{"formula": "Cd6BeTe7", "sg": "R3m", "xc": "r2SCAN", "ρ [g/cm3]": 5.575, "mean NN distance [Å]": 2.756, "lattice parameter a [Å]": 4.550, "unit-cell parameter c [Å]": 78.58, "mean bond length between the Be site and its 4 nearest neighbours [Å]": 2.639}